Calculated properties

Crystal, Space group, System, Method, Average Be–N bond length over 3 bonds to the defect Be [Å]
wurtzite GaN, P63mc, "Mg on Ga's site next to interstitial Be, charge +1, Cs symmetry", PBEsol at r2SCAN's lattice, 1.686